r2SCAN with semicore states predicts that a Zn atom (bonded to 5 O at 2.01 to 2.23 Å) in amorphous InGaZnO4 (defect-free, quenched sample 5) (remark: such values missed their lab check; a learned potential made the glass) has a ⁶⁷Zn quadrupole coupling constant (C_Q) of 18.6 MHz.